{"formula": "Sc4C2Sb", "sg": "Cmcm", "xc": "DFT-r2SCAN", "occupied Sb 5p band center relative to the Fermi level [eV]": -3.18}
{"formula": "europium palladium arsenide Eu3Pd4As4", "sg": "Pmmm", "xc": "DFT-r2SCAN", "occupied As 4s band center relative to the Fermi level [eV]": -11.47, "n(As 4p) per atom summed over filled states": 3.6, "occupied As 4p band center relative to the Fermi level [eV]": -3.47}
{"formula": "Sr5Ga5Bi intermetallic", "sg": "P-6m2", "xc": "DFT-r2SCAN", "occupied Bi 6p band center relative to the Fermi level [eV]": -2.56}
{"formula": "strontium indium bismuth phosphide Sr2In2Bi2P", "sg": "C2/m", "xc": "r2SCAN+rVV10", "occupied Bi 6p band center relative to the Fermi level [eV]": -2.29, "n(P 3p) per atom summed over filled states": 4.4, "occupied P 3p band center relative to the Fermi level [eV]": -2.45}